According to r2SCAN on HSE06 geometries, an Au_Hf center in monoclinic hafnium oxide in P21/c (charge -2, spin 1/2, about C1 symmetry, nucleus: O with 2 Hf at 1.98 to 2.10 Å and 1 Au at 2.06 Å, 2.06 Å from the atom with the most spin) has a quadrupole coupling eQVzz/h of ¹⁷O of -3.97 MHz and a net spin on the atom (in its Voronoi cell) of 0.096 electrons.